First-principles data

Within PBEsol, Sc3MgZr4VTc15 (P3m1) is found to have a bulk modulus of 212 GPa.

copper indium oxide (Cu2InO4) (R-3m, #166) was studied in r2SCAN, where its shear modulus equals 48 GPa and its Young's modulus equals 131 GPa.

Within r2SCAN, SrCa2MgTe4 (R-3m) is found to have a net magnetic moment of 0.00 μB/atom.

Within an optimally tuned hybrid, calcium titanium oxide (CaTi2O5) (Cmcm, #63) is found to have a calculated band gap of 4.43 eV.

SrThAsP (F-43m, #216) was studied in r2SCAN+rVV10, from the elastic constants, where its longitudinal sound speed of a polycrystal equals 4.57 km/s, its shear sound speed of a polycrystal equals 2.69 km/s and its Debye temperature from the elastic constants equals 288 K.

Within r2SCAN+U with independent particles and r2SCAN+U's gap, at long wavelengths, manganese iron titanium oxide (MnFe2TiO6) (R3, #146) is found to have a long-wave birefringence by independent particles of 0.109 and a long-wave refractive index by independent particles of 2.65.

palladium indium antimonide (Pd2InSb) (P4/mmm, #123) was studied in PBEsol, where its shear modulus equals 23 GPa and its Young's modulus equals 66 GPa.

Measurements on LaH2 (Fm-3m) find a density of 5.14 g/cm³ (fcc). Within r2SCAN, fluorite-type LaH2 (Fm-3m) is found to have a density of 5.15 g/cm³, an energy above competing phases of -17 meV/atom, a cohesive energy of 3.61 eV/atom and a states at Fermi level of 0.31 per eV per atom.

L10 CoPt (P4/mmm, #123) was studied in r2SCAN, where its formation energy equals -0.14 eV/atom.

AcCd2Al2 intermetallic (I4/mmm, #139) (spin-orbit: if heavy) was studied in Ziman's formula (on r2SCAN's electron-phonon coupling, with PBEsol's spin-orbit correction), where its rise of the phonon-limited resistivity with temperature at 300 K in r2SCAN, with any correction for spin-orbit coupling equals 0.361 % per K.

NiTi(BO3)2 (R-3, #148) was studied in r2SCAN+U, where its bulk modulus equals 181 GPa.

Within HSE06, alpha-Al2O3 (R-3c) is found to have a net magnetic moment of 0.00 μB/atom.